crystal; symmetry; system; theory; mean Pt–neighbor distance (6 nearest neighbors) [Å]
PdPtGeSi; Pmc2_1; 1 + 1 superlattice; DFT (r2SCAN); 2.558